[GGA-PBE] orthorhombic AuZn2Sn2 (space group Ccc2, #37): E_form = 0.00 eV atom⁻¹
[GGA-PBEsol] rhombohedral AgTaO3 (space group R-3c, #167): E_form = -2.02 eV atom⁻¹
[r2SCAN meta-GGA] tetragonal Th3Si2 (space group P4/mbm, #127): E_form = -0.69 eV atom⁻¹; vs observed: formation enthalpy -279.6 kJ/mol (298 K)
[GGA-PBE] NaNdZr2O6 (space group Fm-3m): E_form = -2.98 eV atom⁻¹